First-principles data

CuGeF6 (P-1, No. 2) by r²SCAN → electron mass parallel to the a-axis 9.0 mₑ
RuC3O3Br2 (C2/m, No. 12) by r2SCAN+rVV10 → electron effective mass me* along the b direction 3.1 mₑ, electron effective mass along a direction 8° from [100] 5.1 mₑ, electron mass 8° off the ab-plane normal 14 mₑ
Mn5VO12 (C2/m, No. 12) by r2SCAN+U+rVV10 → electron effective mass along a direction 3° from [100] 1.9 mₑ, electron effective mass me* along the b direction 2.2 mₑ, electron mass 3° off the ab-plane normal 24 mₑ
NaYMnWO6 (P21, No. 4) by r2SCAN+U → electron effective mass me* along the b direction 5.7 mₑ, electron effective mass along a direction 20° from [100] 16 mₑ, electron mass 20° off the ab-plane normal 22 mₑ
Fe3O2F4 (Cmmm) by r2SCAN+U → effective mass of electrons along the crystallographic c axis 13 mₑ, electron mass parallel to the a-axis 14 mₑ
C5H6ClNO5 (P-1) by r2SCAN+rVV10 → electron effective mass along a direction 9° from [100] 1.5 mₑ, effective mass of electrons at an angle of 4° to [111] 4.2 mₑ
Cs3BaNi2F9 (P-3m1, No. 164) by r2SCAN+U → in-plane (ab) electron effective mass 14 mₑ, effective mass of electrons along the crystallographic c axis 25 mₑ
NpI3Br (Cmcm, No. 63) by r2SCAN+rVV10 → electron effective mass me* along the b direction 6.5 mₑ, electron mass parallel to the a-axis 22 mₑ, effective mass of electrons along the crystallographic c axis 29 mₑ